DFT results

rubidium sodium selenide RbNaSe (P4/nmm, No. 129)
functional: r2SCAN+rVV10
computed E_g: 2.57 eV

Na3UGe2Se6 (C2/m)
functional: HSE06
computed E_g: 1.48 eV

LiMgPO₄ (lithium magnesium orthophosphate) (Pnma, No. 62)
functional: HSE06
computed E_g: 7.60 eV

Mo-Pt compound MoPt (Amm2, No. 38)
functional: r2SCAN
computed E_g: 0.00 eV

RbWBr6 (C2/c)
functional: HSE06
computed E_g: 0.95 eV

palladium titanium selenide Pd₃TiSe₄ (P4̄3m, No. 215)
functional: HSE06
computed E_g: 0.00 eV

potassium molybdenum oxide KMo₅O₁₃ (P2₁, No. 4)
functional: r2SCAN+U
computed E_g: 0.36 eV

thallium lanthanum plutonium telluride Tl₃LaPu₂Te₆ (C2/m, No. 12)
functional: HSE06
computed E_g: 1.38 eV